Calculated properties

DFT-r2SCAN predicts that monoclinic I1 K2 Ni1 O6 (space group #12) has an E_hull of 76 meV/atom, a cohesive energy (E_coh) of 3.50 eV/atom, a volumetric mass density of 3.87 g/cm³ and a SOC-corrected formation energy of -1.030 eV/atom.
DFT-r2SCAN predicts that Ba2Pd4SnAs3 (space group P-4m2) has an imaginary dielectric function ε2 (interband only) at 0.5 eV of 79, an imaginary dielectric function ε2 (interband only) at 0.75 eV of 36, an imaginary dielectric function ε2 (interband only) at 1 eV of 22, an imaginary dielectric function ε2 (interband only) at 1.25 eV of 20, an imaginary dielectric function ε2 (interband only) at 1.5 eV of 14 and an imaginary dielectric function ε2 (interband only) at 2 eV of 8.1.
DFT-r2SCAN predicts that rhombohedral C1 Cr2 Rh1 (space group #166) has an average on-site plus induced spin moment μs per Cr of 1.86 Bohr magnetons.
r2SCAN shifted to the HSE06 gap predicts that trigonal Ce1 O6 Pb1 Te1 (space group #163) has a long-wavelength index of refraction of 2.07, an electronic contribution to the dielectric constant of 4.28, an index of refraction at 589 nm of 2.15, a Δn (long-wavelength limit) of 0.145, a birefringence at 589 nm of 0.164 and an Abbe value of 17.
r2SCAN+rVV10 gives orthorhombic Cl1 Cs5 O1 Rb2 (space group #36) an occupation n_5p per Cs atom of 5.9, a centroid of the occupied Cs 5p PDOS (EF = 0) of -10.61 eV, an occupation n_4p per Rb atom of 6.0, a centroid of the occupied Rb 4p PDOS (EF = 0) of -13.69 eV, an occupation n_2p per O atom of 5.4 and a centroid of the occupied O 2p PDOS (EF = 0) of -1.84 eV.
DFT-r2SCAN gives tetragonal Ir1 K3 O4 (space group #139) an Ir local moment of 0.66 Bohr magnetons and an O local moment of 0.22 Bohr magnetons.
r2SCAN with spin–orbit coupling gives Cr2FeIr (space group Pmmm) a MAE density of 10.8 MJ/m³, a MAE of 1.2 meV per magnetic atom, a μ₀H_a of 39 T, a hardness parameter κ of 5.37, a theoretical maximum energy product of 94 kJ/m³ and a spin magnetization of 0.69 T.
DFT-r2SCAN gives ScFe4Zn (space group F-43m) an atomic volume of 14 A^3/atom.
DFT-r2SCAN predicts that tetragonal Cs3 H8 Re1 (space group #121) has a ΔE(VB1–VB2) of 2.66 eV.
DFT-r2SCAN predicts that tetragonal Au1 H6 Rb3 (space group #139) has a mh (∥ ab) of 1.1 m₀ and a hole effective mass along c of 0.91 m₀.
r2SCAN+rVV10 gives CsRb2ZrCl8 (space group P2/m) an a-axis hole mass mh,a of 0.10 m₀.
r2SCAN+rVV10 gives C14H16N4S2Si (space group P-1) a ΔE(VB1–VB2) of 0.09 eV.